Compound, Symmetry, Case, Method, Remark, Result
antifluorite Li2Se, Fm-3m, "(111) surface, 13.7 Å film", PBEsol+D3(BJ), -, electron affinity 1.05 eV
Mn2V2O7, C2/m, "(010) surface, 12.8 Å film", PBE, -, net magnetic moment 0.91 μB/atom
CdI2-type nickel dioxide, -, "isolated sheet, 2 layers", PBE+D3(BJ), -, electron affinity 7.01 eV
orthorhombic KO3Ti, Pmm2, -, PBE, -, density of states within about 0.4 eV of the Fermi level 0.523 states/eV per atom
orthorhombic AlAsPSc, Pmn21, -, PBEsol, -, lattice constant a 4.084 Å; lattice constant b 7.734 Å; lattice constant c 5.621 Å
orthorhombic IrO4Ta, Pmn21, -, PW91, -, density of states within about 0.4 eV of the Fermi level 0.331 states/eV per atom
NbWSe4, P-6m2, "Bi substituting for W, 1 in 4", r2SCAN+D3(BJ), -, density of states within about 0.4 eV of the Fermi level 0.492 states/eV per atom
CrNaSe2, -, "(11-20)-cut slab, about 8 Å thick (on the ordered crystal's own axes)", HSE06, -, electron affinity 4.00 eV
SrMg2FeH8, P-3m1, -, SCAN, -, theoretical widest gap near the Fermi level 2.495 eV; theoretical gap between filled and empty levels 2.495 eV
monoclinic Si5Sn, P2/m, -, r²SCAN, doubtful: the gap is so narrow that the bands may be crossed or inverted, theoretical band gap 0.13 eV
tetragonal As4Mo5(110) surface, I4/m, 6.8 Å film, r²SCAN, -, density of states within about 0.2 eV of the Fermi level 0.773 states/eV per atom
tetragonal zirconium orthosilicate (ZrSiO4), I41/amd, "(110)-oriented surface, 4.6 Å film", PBE, -, ionization energy 7.78 eV
orthorhombic titanium oxybromide (TiOBr), Pmmn, -, MACE-MPA-0 (machine-learned potential), doubtful: it includes the strain energy of another functional's geometry, formation energy -2.28 eV/atom
fluorite-type strontium chloride, -, "point defect Br_Cl, 1 in 16", r²SCAN, -, lattice constant a 7.022 Å; mean distance from the doped site to its 4 nearest neighbours 3.092 Å; change in volume per atom 1.220 %
rhombohedral PdRuSi4(11-20) surface, R-3m, 6.0 Å film, PBE, -, density of states within about 0.2 eV of the Fermi level 0.435 states/eV per atom
GaBP2, Pmc21, -, PET-MAD-S 1.6 (machine-learned potential), -, shear modulus (Hill average) 85.66 GPa; Young's modulus (Hill average) 205.8 GPa